r²SCAN+rVV10 run on hydroxylated monoclinic ZrO2(-111), with 4.5 bridging OH per nm², Al atom (bonded to O and 2 C, and to O of the surface) of intact adsorbed AlMe2(OiPr), coverage 0.75 per nm² (remark: a bond of the surface opens) finished: bonded Al–O distance = 1.83 angstrom, smallest bond length d(Al–C) = 1.98 angstrom, d_max(Al–C) = 1.99 angstrom, Al–O bond length to the surface = 1.84 angstrom, height h above the top non-H atom of the adsorbate-free slab = 1.4 angstrom